Calculated properties

## monoclinic Sr$_2$Zn(OH)$_6$ (space group #14)
hybrid DFT (HSE06) results
calculated energy band gap: 5.54 eV

## tetragonal Y$_7$In$_3$N$_2$ (space group #139)
hybrid DFT (HSE06) results
calculated energy band gap: 0.00 eV